DFT results

With r²SCAN, we obtain for the Ag(Au) defect in FrAu₃Se₂ in P-3m1 (1 of 18 replaced) a substitution energy E_sub of -0.04 eV.

Calculations on CuGa₄ in P3₁21 with PET-OMat-S (machine-learned potential) yield an isotropic shear modulus μ (Hill approximation) of 13.71 GPa, a Hill Young's modulus EH of 38.07 GPa, a C11 of 73.56 GPa, a C12 of 44.14 GPa, a C13 of 49.56 GPa and a C33 of 83.20 GPa.

Calculations on the As(S) defect (site 2 of 2) in ordered AgBS₁.₅Se₀.₅ in C2 (1 of 12 replaced) with DSH yield a calculated largest gap near EF of 1.359 eV, a calculated HOMO-LUMO gap of 0.934 eV, a net spin magnetisation per cell of 1 μ_B and a maximum local spin moment of 0.329 μ_B.

With r2SCAN+D3(BJ), we obtain for the S(Se) defect (site 2 of 8) in Hf₂ZrSnSe₈ in P3m1 (1 of 24 replaced) an a-axis length of 3.772 Å, a c-axis lattice parameter of 24.80 Å, a mean distance between the dopant and its 3 nearest neighbours of 2.562 Å and a ΔV/V (per-atom volumes) of -0.444 %.